formula; space group; method; result
Ti2N2BrCl; No. 25; r2SCAN+rVV10; "m*e (∥ layers) 0.30 m0; electron effective mass for density of states calculations 1.3 m0; NC (300 K) 3.9e+19 per cm³; energy distance from the lowest conduction band to the next 1.15 eV; hole effective mass 0.38 m0; in-plane effective mass of holes 0.26 m0"
VS3; No. 11; r2SCAN+rVV10; "m*e (∥ layers) 0.74 m0; electron effective mass for density of states calculations 2.4 m0; NC (300 K) 9.3e+19 per cm³; splitting between the lowest CB and the next like-spin CB 0.02 eV; hole effective mass 1.8 m0; in-plane effective mass of holes 2.1 m0"
HoPSeS3; No. 2; r2SCAN+rVV10; "m*e (∥ layers) 0.66 m0; electron effective mass for density of states calculations 1.4 m0; NC (300 K) 4.4e+19 per cm³; energy distance from the lowest conduction band to the next 0.61 eV; hole effective mass 2.7 m0; in-plane effective mass of holes 2.4 m0"
CoTeO4; P2/m; r2SCAN+U+rVV10; "m*e (∥ layers) 0.47 m0; electron effective mass for density of states calculations 0.51 m0; NC (300 K) 9e+18 per cm³; splitting between the lowest CB and the next like-spin CB 0.64 eV; hole effective mass 2.7 m0; in-plane effective mass of holes 1.8 m0"
NaBC6H3F5; No. 4; r2SCAN+rVV10; "m*e (∥ layers) 0.68 m0; electron effective mass for density of states calculations 0.71 m0; NC (300 K) 1.5e+19 per cm³; energy distance from the lowest conduction band to the next 0.49 eV; hole effective mass 4.5 m0; in-plane effective mass of holes 3.3 m0"
HoCl2F; Immm; r2SCAN+rVV10; "m*e (∥ layers) 0.74 m0; electron effective mass for density of states calculations 0.97 m0; NC (300 K) 2.4e+19 per cm³; energy distance from the lowest conduction band to the next 1.74 eV; hole effective mass 2.6 m0; in-plane effective mass of holes 3.2 m0"
TiTe5; Cm; r2SCAN+rVV10; "m*e (∥ layers) 0.17 m0; electron effective mass for density of states calculations 0.35 m0; NC (300 K) 5.1e+18 per cm³; energy distance from the lowest conduction band to the next 0.54 eV; hole effective mass 0.28 m0; in-plane effective mass of holes 0.19 m0"
Ga2S3; No. 12; r2SCAN+rVV10; "m*e (∥ layers) 0.26 m0; electron effective mass for density of states calculations 0.30 m0; NC (300 K) 4.2e+18 per cm³; energy distance from the lowest conduction band to the next 0.39 eV; hole effective mass 1.2 m0; in-plane effective mass of holes 0.86 m0"
LiHCO3; No. 2; r2SCAN+rVV10; "m*e (∥ layers) 2.2 m0; electron effective mass for density of states calculations 4.9 m0; NC (300 K) 2.7e+20 per cm³; energy distance from the lowest conduction band to the next 0.49 eV; hole effective mass 3.4 m0; in-plane effective mass of holes 4.5 m0"
AgSbSBr2; Cmcm; r2SCAN+rVV10; "m*e (∥ layers) 0.22 m0; electron effective mass for density of states calculations 0.66 m0; NC (300 K) 1.3e+19 per cm³; energy distance from the lowest conduction band to the next 0.84 eV; hole effective mass 0.95 m0; in-plane effective mass of holes 1.1 m0"
KGeF3; No. 11; r2SCAN+rVV10; "m*e (∥ layers) 1.3 m0; electron effective mass for density of states calculations 6.1 m0; NC (300 K) 3.8e+20 per cm³; energy distance from the lowest conduction band to the next 0.75 eV; hole effective mass 2.5 m0; in-plane effective mass of holes 1.7 m0"
C4H10CuN2O4; No. 12; r2SCAN+rVV10; "m*e (∥ layers) 23 m0; electron effective mass for density of states calculations 11 m0; NC (300 K) 9.2e+20 per cm³; splitting between the lowest CB and the next like-spin CB 0.00 eV; hole effective mass 22 m0; in-plane effective mass of holes 18 m0"